Computed values

bare Cu(111), reaction [C6H6N]* + Ru(acac)2(CO)2 → acac* + [C6H6N]Ru(acac)(CO)2 (Ru(acac)2(CO)2 = bis(acetylacetonato)dicarbonylruthenium) at a full inhibitor layer of aniline (bound by aniline → C6H6N* + ½ H2; 5.4 per nm²), 1.48 nm² cell; optB88-vdW//r2SCAN+rVV10 (remark: not checked against measurements; a surface atom is drawn up, over an unknown barrier; from a constrained structure, not a true saddle); transition-state energy referenced to the reactants at infinite separation: 2.06 eV; Ea from the adsorbed state: 2.78 eV
amorphous SiO2 surface with an OH density of 4.1 nm⁻², reaction O-H* + Mn(iPr-amd)2 → O-Mn(iPr-amd)* + HiPr-amd (Mn(iPr-amd)2 = bis(N,N'-diisopropylacetamidinato)manganese) at a full inhibitor layer of (dimethylamino)trimethylsilane (bound by SiMe3(NMe2) + H* → SiC3H9* + C2H7N; 2.8 per nm²), less one molecule per cell,, 1.45 nm² supercell; r2SCAN+rVV10 (remark: not checked against measurements; one patch of a glass that a learned potential made; the slab has a lower form); transition-state energy referenced to the reactants at infinite separation: -0.30 eV; reaction energy from the separated reactants to the adsorbed products: -1.08 eV; ΔE, separated reactants → separated products: -0.29 eV
hydroxylated monoclinic HfO2(-111), with 2.3 terminal OH and 2.3 bridging OH per nm², reaction Hf(NMe2)4 → Hf(NMe2)3* + NMe2* (Hf(NMe2)4 = tetrakis(dimethylamido)hafnium) at a full inhibitor layer of aniline (bound by aniline + OH* → C6H6N* + H2O; 4.6 per nm²), 1.31 nm² cell; HSE06-D3(BJ)//r2SCAN+rVV10 (remark: not checked against measurements; from a constrained structure, not a true saddle; the inhibitors move aside, over an unknown barrier); transition-state energy referenced to the reactants at infinite separation: 11.69 eV; Ea from the adsorbed state: 12.38 eV; ΔE‡ shift of the TS level by the inhibitor (inhibited − uninhibited, best site on each): 14.04 eV
clean (110) facet of W, reaction [C4H9S]* + HfCl4 → Cl* + [C4H9S]HfCl3* at a full inhibitor layer of butanethiol (bound by BuSH → C4H9S* + ½ H2; 6.1 per nm²), less one molecule per cell,, 1.48 nm² supercell; optB88-vdW//r2SCAN+rVV10 (remark: not checked against measurements; the reference layer relaxed to a lower form; the top may be a constrained point on the way into the layer); transition-state energy referenced to the reactants at infinite separation: 0.01 eV
a-MoO3 with 4.1 OH/nm² (Mo native oxide model), reaction MoCl5 → MoCl4* + Cl* at a full inhibitor layer of bis(dimethylamino)dimethylsilane (bound by SiMe2(NMe2)2 + H* → SiC4H12N* + C2H7N; 2.0 per nm²), less one molecule per cell,, 1.46 nm² supercell; optB88-vdW//r2SCAN+rVV10 (remark: not checked against measurements; one patch of a glass that a learned potential made; the reference layer relaxed to a lower form; the top may be a constrained point on the way into the layer); transition-state energy referenced to the reactants at infinite separation: -0.78 eV; Ea from the adsorbed state: 0.73 eV; ΔE‡ shift of the TS level by the inhibitor (inhibited − uninhibited, best site on each): 0.10 eV
clean (0001) facet of Ru, reaction MeSO3H → O3SMe* + H* (by O-H scission; MeSO3H = methanesulfonic acid), 1.01 nm² supercell; RPBE//r2SCAN+rVV10 (remark: r2SCAN+rVV10 missed its lab check on barriers); transition-state energy referenced to the reactants at infinite separation: 0.36 eV
clean TiN(100), reaction Mo(cht)(CO)3 → C10H7MoO3* + H* (by C-H scission, on the surface's metal atoms; Mo(cht)(CO)3 = tricarbonyl(cycloheptatriene)molybdenum) at a full inhibitor layer of acetylacetone (enol) (bound by Hacac → C5H7O2* + ½ H2; 3.4 per nm²), less one molecule per cell,, 1.78 nm² supercell; r2SCAN+rVV10 (remark: not checked against measurements; an unconfirmed saddle); transition-state energy referenced to the reactants at infinite separation: 1.62 eV; Ea from the adsorbed state: 2.45 eV; ΔE‡ shift of the TS level by the inhibitor (inhibited − uninhibited, best site on each): 2.34 eV
clean c-TaN(100), distorted, reaction MoO2Cl2 → MoO2Cl* + Cl* at a full inhibitor layer of aniline (bound by aniline → C6H6N* + ½ H2; 3.9 per nm²), 1.54 nm² supercell; optB88-vdW//r2SCAN+rVV10 (remark: not checked against measurements; a surface atom is drawn up, over an unknown barrier; from a constrained structure, not a true saddle; its electronic state is in doubt; the ideal slab's distortion is peculiar to this cell; the top may be a constrained point on the way into the layer); transition-state energy referenced to the reactants at infinite separation: -0.57 eV; ΔE‡ shift of the TS level by the inhibitor (inhibited − uninhibited, best site on each): 4.51 eV
hexagonal-phase La2O3(0001) hydroxylated to 10.0 OH groups/nm², reaction O-H* + HfCl4 → O-HfCl3* + HCl at a full inhibitor layer of butanethiol (bound by BuSH + OH* → C4H9S* + H2O; 5.8 per nm²), less one molecule per cell,, 1.20 nm² supercell; ωB97M-V//r2SCAN+rVV10 (remark: not checked against measurements; from a constrained structure, not a true saddle; the slab has a lower form; the surface has many forms, and lower ones may exist; the true top may be higher); transition-state energy referenced to the reactants at infinite separation: -0.05 eV; Ea from the adsorbed state: 0.60 eV; ΔE‡ shift of the TS level by the inhibitor (inhibited − uninhibited, best site on each): 2.58 eV
clean (0001) facet of Co, reaction Hf(NMe2)4 → C8H23HfN4* + H* (by C-H scission; Hf(NMe2)4 = tetrakis(dimethylamido)hafnium) at a full inhibitor layer of butylphosphonic acid (bound by BuPO3H2 → PC4H10O3* + ½ H2; 5.4 per nm²), less one molecule per cell,, 1.47 nm² supercell; rev-vdW-DF2//r2SCAN+rVV10 (remark: not checked against measurements; from a constrained structure, not a true saddle); transition-state energy referenced to the reactants at infinite separation: 3.85 eV; Ea from the adsorbed state: 4.46 eV
wurtzite CoO(0001) with 5.7 bridging OH per nm² (a model of cobalt's native oxide), reaction O-[C6H11]* + Hf(NMe2)4 → O-Hf(NMe2)3* + [C6H11]NMe2* (Hf(NMe2)4 = tetrakis(dimethylamido)hafnium) at a full inhibitor layer of 3-hexyne (bound by hexyne + H* → C6H11*; 2.8 per nm²), less one molecule per cell,, 1.40 nm² cell; HSE06-D3(BJ)//r2SCAN+rVV10 (remark: not checked against measurements; an unconfirmed saddle); transition-state energy referenced to the reactants at infinite separation: 0.71 eV; Ea from the adsorbed state: 1.66 eV
amorphous Al2O3 with 7.2 OH per nm², reaction [C7H5O2]* + MoCl5 → Cl* + [C7H5O2]MoCl4* at a full inhibitor layer of benzoic acid (bound by PhCOOH + OH* → C7H5O2* + H2O; 4.5 per nm²), 1.11 nm² cell; rev-vdW-DF2//r2SCAN+rVV10 (remark: not checked against measurements; from a constrained structure, not a true saddle; one patch of a glass that a learned potential made; the slab has a lower form); transition-state energy referenced to the reactants at infinite separation: 3.53 eV; Ea from the adsorbed state: 4.01 eV